Within HISS, Fe6AlGaGe4 (Immm) is found to have a net spin moment of 1.28 μB per atom.